Compound	Space group	Functional	Effective mass of electrons [m_e]
Mg2Pb4Se5Te	P3m1, #156	DFT (PBEsol)	0.47